{"compound": "RuSi", "space_group": "Pm-3m", "system": "Ru interstitial", "method": "RPBE + transition-state theory with r2SCAN vibrations", "remark": "the same calculation in r2SCAN missed its lab check on diffusion in compounds; a lower path may exist", "log₁₀ of the defect's own diffusivity (cm²/s, not multiplied by defect concentration) at 300 °C": -7.6}